InBN2 in P-4m2 / GGA-PBEsol / density: 6.459 g/cm³ / mean distance to the nearest neighbour: 1.774 Å / lattice constant a: 2.916 Å / lattice constant c: 4.645 Å / mean distance from the In site to its 4 nearest neighbours: 2.107 Å
Sr<sub>2</sub>AuP in R-3m / r²SCAN / density: 5.307 g/cm³ / mean distance to the nearest neighbour: 3.096 Å / lattice constant a: 4.518 Å / lattice constant c: 21.41 Å / shortest distance from Au to another atom: 3.310 Å
LaLiBi<sub>2</sub> in P4/nmm / r²SCAN / density: 8.133 g/cm³ / mean distance to the nearest neighbour: 3.086 Å / lattice constant a: 4.512 Å / lattice constant c: 11.31 Å / mean distance from the Li site to its 4 nearest neighbours: 2.884 Å
MgGa<sub>2</sub>GeN<sub>4</sub> in I-42m / r²SCAN / density: 5.266 g/cm³ / mean distance to the nearest neighbour: 1.913 Å / lattice constant a: 4.574 Å / lattice constant c: 8.814 Å / mean distance from the Ge site to its 4 nearest neighbours: 1.866 Å